With ωB97M-V/C-PCM//B3LYP-D4, we obtain for the aqueous cleavage of the Ge-H bond of Ge(GeH3)2F-H (a cluster model of germanium) by F⁻ (3 further explicit waters, etchant at 1 mol/L, associative path) (remark: this method missed its lab check; a structure keeps a stray imaginary mode) a ΔG of the product complex vs. separated reactants (25 °C) of -7.1 kJ/mol.
With LC-ωPBE-D3(BJ)/SMD//B3LYP-D4, we obtain for the aqueous cleavage of the B-O bond of B(OH)2-OB(OH)2 (a cluster model of B2O3) by water (3 further explicit waters, in pure water, associative path) (remark: this method missed its lab check) a ΔG of the product complex vs. separated reactants (25 °C) of 2.8 kJ/mol.
With ωB97M-V/C-PCM//B3LYP-D4, we obtain for the splitting of the Zn(OH)(H2O)2-OIn(OH)2(H2O) cluster at its Zn-O linkage by HF2⁻ in aqueous medium (model for IGZO, ITO and other In, Ga, Zn or Sn oxides) (microsolvated by 3 extra waters, 1 mol/L etchant, metal binds the entering ligand first) (remark: this method missed its lab check; includes the metal's uptake of water; the metal may hold too few waters; forms with a further bridge, which can be much lower, were left out) a ΔG of the product complex vs. separated reactants (25 °C) of -17.7 kJ/mol.
Calculations on the aqueous cleavage of the Si-N bond of Si(OSiH3)(NH2)2-NHSiH3 (a cluster model of silicon oxynitride) by HF2⁻ (3 further explicit waters, etchant at 1 mol/L, associative path) with PBE0-D3(BJ)/SMD//B3LYP-D4 (remark: this method missed its lab check) yield a ΔG of the product complex vs. separated reactants (25 °C) of -40.4 kJ/mol.
Calculations on the reaction SiH2(OH)-SiH2OH + HF (Si-Si cleavage, aqueous, Si cluster model) (3 additional explicit water molecules, 1 M etchant, associative mechanism) with PBE0-D3(BJ)/SMD//B3LYP-D4 (remark: this method missed its lab check) yield a ΔG of the product complex vs. separated reactants (25 °C) of -99.6 kJ/mol.
With LC-ωPBE-D3(BJ)/SMD//B3LYP-D4, we obtain for the aqueous cleavage of the Hf-O bond of Hf(OH)3-OTi(OH)3 (a cluster model of doped or mixed HfO2) by HCl (3 additional explicit water molecules, 1 M preassociated etchant, incoming ligand binds to the metal first) (remark: this method missed its lab check; includes the metal's uptake of water; the metal may hold too few waters; forms with a further bridge, which can be much lower, were left out) a ΔG of the product complex vs. separated reactants (25 °C) of -44.7 kJ/mol.
With r²SCAN-D4/SMD//B3LYP-D4, we obtain for Ge–Ge bond rupture on H2F3⁻ attack in aqueous medium (germanium represented by the cluster Ge(GeH3)(OH)2–GeH3) (3 additional explicit water molecules, 1 M etchant, associative mechanism) (remark: this method missed its lab check) a ΔG of the product complex vs. separated reactants (25 °C) of -3.7 kJ/mol.
With DLPNO-CCSD(T)/CBS//B3LYP-D4 plus ωB97M-V/SMD solvation, we obtain for F⁻-induced Si–Si bond scission in the silicon model cluster Si(OH)3–SiH2OH in water (3 additional explicit water molecules, 1 M etchant, associative mechanism) (remark: this method missed its lab check) a ΔG of the product complex vs. separated reactants (25 °C) of -110.1 kJ/mol.
Calculations on Si–Si bond scission by HF2⁻ in water for the silicon model cluster Si(OH)3–SiH2OH (3 additional explicit water molecules, 1 M etchant, associative mechanism) with r²SCAN-D4/SMD//B3LYP-D4 (remark: this method missed its lab check) yield a ΔG of the product complex vs. separated reactants (25 °C) of -137.5 kJ/mol.
Calculations on the HfF3-OSi(OH)3 + HF2⁻ reaction in water (Hf–O bond breaking, Hf silicate cluster model) (microsolvated by 3 extra waters, 1 mol/L etchant, metal binds the entering ligand first) with PBE0-D3(BJ)/SMD//B3LYP-D4 (remark: this method missed its lab check; includes the metal's uptake of water; the metal may hold too few waters; forms with a further bridge, which can be much lower, were left out) yield a ΔG of the product complex vs. separated reactants (25 °C) of -126.1 kJ/mol.
Calculations on In–As bond oxidation in In(OH)2(H2O)-AsH2 (InAs cluster model) by aqueous H2O2 (stepwise oxidation mechanism, 3 additional explicit waters, etchant concentration 1 mol/L) with LC-ωPBE-D3(BJ)/SMD//B3LYP-D4 (remark: this method missed its lab check; includes the metal's uptake of water; the metal may hold too few waters) yield a ΔG of the product complex vs. separated reactants (25 °C) of -282.0 kJ/mol.
With PBE0-D3(BJ)/SMD//B3LYP-D4, we obtain for the reaction of Ge(OH)3–OGeH3 (model compound for GeO2) with HF and the H3O⁺ ion that cleaves the Ge–O linkage in water (3 additional explicit water molecules, 1 M preassociated etchant, associative pathway) (remark: this method missed its lab check) a ΔG of the product complex vs. separated reactants (25 °C) of 7.5 kJ/mol.
Calculations on H2PO4⁻-mediated hydrolysis of the Si–O linkage in the SiO2 model compound Si(OH)2F-OSi(OH)3 under aqueous conditions (3 additional explicit water molecules, 1 M etchant, associative mechanism) with r²SCAN-D4/SMD//B3LYP-D4 (remark: this method missed its lab check) yield a ΔG of the product complex vs. separated reactants (25 °C) of -13.5 kJ/mol.
With ωB97M-V/SMD//B3LYP-D4, we obtain for the aqueous cleavage of the Si-O bond of Si(OH)2F-OSi(OH)3 (a cluster model of SiO2) by water (helped by acetic acid) (3 additional explicit water molecules, 1 M etchant, associative mechanism) (remark: this method missed its lab check) a ΔG of the product complex vs. separated reactants (25 °C) of 20.7 kJ/mol.
Calculations on the aqueous cleavage of the Si-N bond of SiF3-NHSiH3 (a cluster model of silicon nitride) by two HF (3 further explicit waters, etchant at 1 mol/L, its parts already together, associative path) with DLPNO-CCSD(T)/CBS//B3LYP-D4 plus ωB97M-V/SMD solvation (remark: this method missed its lab check) yield a ΔG of the product complex vs. separated reactants (25 °C) of -74.7 kJ/mol.
Calculations on the aqueous SiH(NH2)2-NHSiH3 + OH⁻ reaction (Si–N cleavage, cluster model of hydrogen-rich nitride or polysilazane) (3 additional explicit water molecules, 1 M etchant, associative mechanism) with ωB97M-V/C-PCM//B3LYP-D4 (remark: this method missed its lab check) yield a ΔG of the product complex vs. separated reactants (25 °C) of -19.2 kJ/mol.